At the r2SCAN+rVV10 level, atomic F adsorbed on a free sheet of graphene (adsorbate density 0.77 nm^-2) shows a net atoms-in-molecules (Bader) charge on the adsorbate of -0.59 e, a ΔWF on adsorption of 0.78 eV and a size of the Hirshfeld-partitioned spin moment on the adsorbed species of 0.00 μ_B.
At the r2SCAN+rVV10 level, N2H4 adsorbed on silicon (100)-(2×1) with one NH2 and one H on every dimer, the NH2 groups lined up on the same side of the row (undissociated, 0.85 molecules/nm²) shows a net atoms-in-molecules (Bader) charge on the adsorbate of 0.02 e and a vacuum level shift ΔE_vac due to adsorption of -0.25 eV.
According to rev-vdW-DF2, CH3 adsorbed on Al/Ni-terminated NiAl(110) precovered with 5.3 CH3 per nm² (surface cell area 0.94 nm²) has a net QTAIM charge on the adsorbate of -0.57 e, an adsorption-induced work function shift Δφ of -0.22 eV and a harmonic ν_max of the adsorbate of 2917 cm-1.
According to rev-vdW-DF2, SiH2I bound to the silicon-terminated (10-11) face of hexagonal-phase MoSi2 (remark: the surface itself rearranges; some starts fell apart, so it may be short-lived) has a net QTAIM charge on the adsorbate of -0.25 e, a Δφ on adsorption at 1.07 nm² per adsorbate of -0.17 eV and a harmonic ν_max of the adsorbate of 2138 cm-1.